With PBEsol, we obtain for NiAg (I41/amd) a mass density of 10.27 g cm⁻³, a nearest-neighbor distance averaged over all atoms of 2.661 Å, a lattice parameter a of 3.764 Å, a c-axis lattice parameter of 7.606 Å and an average distance from the Ag site to its 12 nearest neighbors of 2.671 Å.